Simulation summary

crystal & case & theory & remark & binding energy (positive if bound) relative to 3 free H atoms (Fermi level at the CBM of Si) [eV] \\
\hline
Si vacancy with added 3 H near the interface of HfO2/SiO2 on Si(001) & 3.0 Å deep in Si, interface 1, top SiO$_{2}$/Si(001) interface & HSE & one site in one model; not checked against measurements & 8.79 \\